* alpha-PbF2, (010) surface plane, 9.6 Å slab: PBEsol ionization potential 6.09 eV
* Sn2Ge2S3Te in Pm, sheet, 1 layer: LDA (remark: doubtful) ionization potential 4.84 eV
* Mg2ZnCl6 (magnesium zinc chloride), substitutional S on the Cl site (SCl) (next to 1 Mg and 2 Zn) in a sheet, 1 out of 18: LDA (remark: doubtful) ionization potential 7.47 eV
* AlBAs2 in R3m, (11-20) surface plane, 16.4 Å slab: LDA ionization potential 4.79 eV